First-principles data

We ran hybrid DFT (HSE06) on Na4P2O7 (P212121, no. 19) and found that its computed smallest direct gap is 6.42 eV and its computed E_gap with SO coupling is 6.34 eV.
We ran DFT (r2SCAN) on Ba2LaNb5O15 (P4/mbm, no. 127) and found that its number of electrons in occupied 4d states per Nb atom is 2.6, its mean energy of the filled niobium 4d states measured from the Fermi level is -6.43 eV, its number of electrons in occupied 2p states per O atom is 4.9 and its mean energy of the filled oxygen 2p states measured from the Fermi level is -5.56 eV.